Crystal  Case  Theory  Shortest bond from adsorbate C to surface Si [Å]  Longest C-C bond length within the adsorbate [Å]
cyclo[C(CHCH3)CHCHCHCH] adsorbed on Si-terminated CoSi2(111) precovered with 16.1 Si per nm²  simulation cell of 1.49 nm² in the surface plane  rev-vdW-DF2  1.96  1.53
CpH adsorbed on Si-terminated hexagonal MoSi2(10-11)  -  rev-vdW-DF2  1.92  1.56